DFT results

crystal; case; functional; remark; log10 of the reactive sticking probability at 300 °C, assuming no blocking by the layer
reaction Mo(PhMe)2* → Mo(cyclo[C(CH2)CHCHCHCHCH])(PhMe)* + H* on Mo(110) precovered with 9.1 NH per nm²; in-plane cell area 1.75 nm²; harmonic transition-state theory on rev-vdW-DF2; "this method missed its lab check on clean surfaces' barriers; the layer has a lower arrangement that the search missed; the barrier may be too high, as the path starts above the reactants' lowest state; the layer rearranges into a higher form than its reference, and a lower one may exist; any barrier to entering the layer is left out; may be too fast, as any rise to the separated fragments isn't counted"; -2.9
Ir(CH₂CHCH₂)(CO)₃* → Ir(CO)₃* + CH₂CHCH₂* on CO/Ir(111) (CO precoverage = 5.6 nm⁻²); in-plane cell area 1.61 nm²; harmonic transition-state theory on rev-vdW-DF2; "this method missed its lab check on clean surfaces' barriers; the barrier may be far too high, as the path may not begin at the reactant's lowest pose; may be too fast, as any rise to the separated fragments isn't counted"; 0.0
reaction Rh(EtCp)(cod)* → Rh(EtCp)* + cod* on Rh(111) precovered with 1.3 (EtCp) per nm²; 1.57 nm² cell, cod: 1,5-cyclooctadiene; harmonic transition-state theory on rev-vdW-DF2; "this method missed its lab check on clean surfaces' barriers; any barrier to entering the layer is left out; DFT didn't follow the whole path; may be too fast, as any rise to the separated fragments isn't counted"; -5.7
the reaction CH3CH(CH3)OH* → CH3CH(CH2)OH* + H* on Ru(0001) precovered with 1.3 dmpd per nm²; 1.59 nm² cell, dmpd: 2,4-dimethylpentadienyl; harmonic transition-state theory on r2SCAN+rVV10//rev-vdW-DF2; "the same calculation in rev-vdW-DF2 missed its lab check on clean surfaces' barriers; any barrier to entering the layer is left out; may be too fast, as any rise to the separated fragments isn't counted"; -0.9